Computed values

At the transition-state theory on HSE06-D3(BJ)//r2SCAN+rVV10 with a CCSD(T) cluster correction level, the etch step (*O)3SiBr + HCl(g) → (*O)2SiBrCl + *OH (HCl breaking the Si-O back bond) on low-cristobalite SiO2(101) carrying 4.9 single silanol (≡Si–OH) sites per nm² (in-plane cell area of 1.63 nm²) (remark: r2SCAN+rVV10 missed its lab check on barriers) shows a log10 of the rate constant of crossing the barrier in s⁻¹ (from the adsorbed state, 25 °C) of -23.4, a log10 of the rate constant of crossing the barrier in s⁻¹ (from the adsorbed state, 250 °C) of -8.2 and a log10 of the rate constant of crossing the barrier in s⁻¹ (from the adsorbed state, 600 °C) of -0.2.